{"formula": "vacancy on the C site near the SiO2-on-4H-SiC(11-20) interface", "case": "5.3 Å into the 4H-SiC from interface 1, at a site bonded to 4 Si", "xc": "HSE06", "remark": "one site in one model; this method missed its lab check", "E_opt(+2 → +1) above E_V of 4H-SiC [eV]": 2.08, "lattice relaxation energy following the vertical +2 → +1 transition [eV]": 0.55, "E_opt(+1 → +2) above E_V of 4H-SiC [eV]": 0.84, "lattice relaxation energy following the vertical +1 → +2 transition [eV]": 0.68, "mass-weighted structural difference between the equilibrium geometries in charge states +2 and +1 [amu^½ Å]": 2.2}
{"formula": "near-interfacial Si-site C in the Al2O3/4H-SiC(0001) system", "case": "0.6 Å into the 4H-SiC from interface 2, the C face, (000-1), of 4H-SiC against Al2O3, at a site bonded to 4 C", "xc": "HSE06", "remark": "one site in one model; includes a wider rearrangement of the stack; not converged with the cell's size; this method missed its lab check; includes rebonding", "E_opt(-1 → -2) above E_V of 4H-SiC [eV]": 2.84, "lattice relaxation energy following the vertical -1 → -2 transition [eV]": 0.21, "mass-weighted structural difference between the equilibrium geometries in charge states -1 and -2 [amu^½ Å]": 18.8}